| crystal | case | functional | remark | transition-state energy relative to the separated reactants [eV] | activation barrier from the adsorbed state [eV] | ΔETS = ETS(with inhibitor) − ETS(without inhibitor), best site on each surface [eV] | ΔE, separated reactants → adsorbed products [eV] |
|---|---|---|---|---|---|---|---|
| methylated amorphous SiO2 (a model of SiOCH), with 2.8 Si-CH3 and 1.4 OH per nm² | reaction O-H* + Ru(PhEt)(Et-chd) → O-Ru(PhEt)(Et-chd·H)* (Ru(PhEt)(Et-chd) = (1-ethyl-1,4-cyclohexadiene)(ethylbenzene)ruthenium) at a full inhibitor layer of bis(dimethylamino)dimethylsilane (bound by SiMe2(NMe2)2 + H* → SiC4H12N* + C2H7N; 0.7 per nm²), 1.45 nm² cell | ωB97M-V//r2SCAN+rVV10 | not checked against measurements; one patch of a glass that a learned potential made; the slab may have a lower form | 1.00 | 1.83 | 0.52 | -0.22 |